Simulation summary

FeSi4P4 [P1] was studied in the study of doping limits (r2SCAN, against HSE06's band edges), where its n-type doping limit below the conduction-band bottom equals -0.394 eV and its p-type doping limit above the valence-band top equals 0.53 eV.
In2HgCu2S5 [Cm] was studied in the study of doping limits (r2SCAN, against HSE06's band edges), where its n-type doping limit below the conduction-band bottom equals 0.067 eV and its p-type doping limit above the valence-band top equals 0.12 eV.
Zn3Te2Se [Cc] was studied in the study of doping limits (r2SCAN+rVV10, against HSE06's band edges), where its n-type doping limit below the conduction-band bottom equals 0.292 eV and its p-type doping limit above the valence-band top equals -0.54 eV.
Zn4MgSe5 [P3m1] was studied in the study of doping limits (r2SCAN+rVV10, against HSE06's band edges), where its n-type doping limit below the conduction-band bottom equals -0.04 eV and its p-type doping limit above the valence-band top equals -0.24 eV.
Within the study of doping limits (r2SCAN+rVV10, against HSE06's band edges), Al2Cu2TeS3 [C2] is found to have a n-type doping limit below the conduction-band bottom of 1.06 eV and a p-type doping limit above the valence-band top of 0.23 eV.
ZnTlF3 [Pm-3m] was studied in the study of doping limits (r2SCAN, against HSE06's band edges), where its n-type doping limit below the conduction-band bottom equals 1.49 eV.
TiHfSi4O12 [C2] was studied in the study of doping limits (r2SCAN, against HSE06's band edges), where its n-type doping limit below the conduction-band bottom equals -1.00 eV and its p-type doping limit above the valence-band top equals 1.41 eV.
ZnNdSbO [P4/nmm] was studied in the study of doping limits (r2SCAN, against HSE06's band edges), where its n-type doping limit below the conduction-band bottom equals 0.32 eV, its p-type doping limit above the valence-band top equals -0.98 eV and its lower doping limit equals -0.98 eV.
GaGeO3 [P-31m] was studied in the study of doping limits (r2SCAN, against HSE06's band edges), where its n-type doping limit below the conduction-band bottom equals 0.68 eV and its p-type doping limit above the valence-band top equals 2.25 eV.
Within the study of doping limits (r2SCAN+rVV10, against HSE06's band edges), alpha-SnS [Pnma] is found to have a n-type doping limit below the conduction-band bottom of 0.077 eV and a p-type doping limit above the valence-band top of -0.44 eV.
Within the study of doping limits (r2SCAN+rVV10, against HSE06's band edges), AlScCO [R-3m] is found to have a n-type doping limit below the conduction-band bottom of -0.34 eV and a p-type doping limit above the valence-band top of 0.04 eV.
Within the study of doping limits (r2SCAN+rVV10, against HSE06's band edges), o-SiP is found to have a n-type doping limit below the conduction-band bottom of -0.49 eV and a p-type doping limit above the valence-band top of -0.30 eV.
antiperovskite Li3OBr was studied in the study of doping limits (r2SCAN+rVV10, against HSE06's band edges), where its n-type doping limit below the conduction-band bottom equals 0.85 eV and its p-type doping limit above the valence-band top equals 0.33 eV.
Within the study of doping limits (r2SCAN, against HSE06's band edges), wurtzite-stannite ZnCu2GeS4 [Pmn2_1] is found to have a n-type doping limit below the conduction-band bottom of 0.91 eV and a p-type doping limit above the valence-band top of 0.20 eV.
Al2GeS [I-42d] was studied in the study of doping limits (r2SCAN, against HSE06's band edges), where its n-type doping limit below the conduction-band bottom equals 0.07 eV, its p-type doping limit above the valence-band top equals 0.33 eV and its higher doping limit equals 0.33 eV.
Within the study of doping limits (r2SCAN+rVV10, against HSE06's band edges), Sc2C3N6 [R-3c] is found to have a n-type doping limit below the conduction-band bottom of 0.69 eV and a p-type doping limit above the valence-band top of 1.82 eV.
Within the study of doping limits (r2SCAN+rVV10, against HSE06's band edges), Bi4As2Te3 [P-3m1] is found to have a n-type doping limit below the conduction-band bottom of 0.05 eV and a p-type doping limit above the valence-band top of 0.24 eV.
Within the study of doping limits (r2SCAN, against HSE06's band edges), AlInCu2S4 [I-4] is found to have a n-type doping limit below the conduction-band bottom of 0.48 eV, a p-type doping limit above the valence-band top of -0.09 eV and a higher doping limit of 0.48 eV.
In2MgGeN4 [I-42m] was studied in the study of doping limits (r2SCAN, against HSE06's band edges), where its n-type doping limit below the conduction-band bottom equals -1.16 eV, its p-type doping limit above the valence-band top equals 1.32 eV and its lower doping limit equals -1.16 eV.
Within the study of doping limits (r2SCAN, against HSE06's band edges), LiGaS2 [Pna21] is found to have a n-type doping limit below the conduction-band bottom of 0.81 eV and a p-type doping limit above the valence-band top of 0.70 eV.
Within the study of doping limits (r2SCAN+rVV10, against HSE06's band edges), GaZn2CuTe4 [I-42m] is found to have a n-type doping limit below the conduction-band bottom of 0.91 eV, a p-type doping limit above the valence-band top of 0.04 eV and a higher doping limit of 0.91 eV.
Within the study of doping limits (r2SCAN+rVV10, against HSE06's band edges), CdSb2Se4 [C2/m] is found to have a n-type doping limit below the conduction-band bottom of 0.38 eV and a p-type doping limit above the valence-band top of 0.23 eV.
WNbLiO6 [P-42_1m] was studied in the study of doping limits (r2SCAN, against HSE06's band edges), where its n-type doping limit below the conduction-band bottom equals 0.91 eV.
Within the study of doping limits (r2SCAN, against HSE06's band edges), HoP5 [P21/m] is found to have a n-type doping limit below the conduction-band bottom of -1.136 eV.